DFT results

1. C5H11N13O7 (P-1): HSE06 theoretical least direct gap 3.54 eV, theoretical band gap with spin-orbit coupling 3.53 eV
2. Ba2MnSe2F2 (P-4m2): HSE06 theoretical least direct gap 3.25 eV
3. Hg2Sn3S8 (C2/m): HSE06 theoretical least direct gap 1.63 eV, theoretical band gap with spin-orbit coupling 1.50 eV, theoretical least direct gap with spin-orbit coupling 1.62 eV
4. Bi2FeTiO6 (P1): HSE06 theoretical least direct gap 2.32 eV, theoretical band gap with spin-orbit coupling 1.83 eV
5. Cs2Ho2HfS6 (C2/m): HSE06 (remark: 4f levels left out) theoretical least direct gap 3.26 eV, theoretical band gap with spin-orbit coupling 2.84 eV, theoretical least direct gap with spin-orbit coupling 3.24 eV
6. Ba2Zn3As2O2 (I4/mmm): HSE06 theoretical least direct gap 1.16 eV, theoretical band gap with spin-orbit coupling 0.95 eV, theoretical least direct gap with spin-orbit coupling 1.04 eV
7. K2PaSbO6 (P4/mmm): HSE06 theoretical least direct gap 4.43 eV, theoretical band gap with spin-orbit coupling 4.00 eV, theoretical least direct gap with spin-orbit coupling 4.16 eV
8. BaYCuCoO5 (P4mm): HSE06 theoretical least direct gap 2.63 eV